Calculations on the reaction O-H* + Ru(tmm)(CO)3 → O-Ru(CO)3(tmm·H)* (Ru(tmm)(CO)3 = tricarbonyl(trimethylenemethane)ruthenium) at a full inhibitor layer of butyltrihydroxysilane (bound by Si(nBu)(OH)3 + H* → SiC4H11O2* + H2O; 2.8 per nm²), less one molecule per cell, on a-SiO2 slab with 4.1 surface OH per nm² (1.45 nm² of surface per supercell) with r2SCAN+rVV10 (remark: one patch of a glass that a learned potential made; the slab has a lower form) yield a QTAIM charge of the reacting O atom at the transition state of -1.53 e, a QTAIM charge of the reacting H atom at the transition state of 0.29 e, a QTAIM charge of the reacting Ru atom at the transition state of 0.95 e and a QTAIM charge of the reacting C atom at the transition state of -0.26 e.